- acetylacetone (enol) adsorbed on α-cristobalite SiO2(101) with 4.9 single silanols per nm², adsorbed as the whole molecule, 0.61 per square nanometre: r2SCAN+rVV10 (remark: this method missed its lab check) E$_{ads}$ (negative for stable adsorption) -1.01 eV
- amorphous InGaZnO4 (cooled at 3 K/ps), O atom (bonded to 2 In and 2 Zn; 2.58 Å from the defect) at interstitial H (charge -1; as H on metal; nearest metals Zn at 1.6 Å, Zn at 1.9 Å, In at 2.5 Å, Zn at 2.7 Å and In at 2.8 Å): LAK on r2SCAN geometries (remark: such values missed their lab check; a learned potential made the glass; usually not the lowest form at this charge; includes a lasting rearrangement of the glass) NQCC C_Q for ¹⁷O -2.09 MHz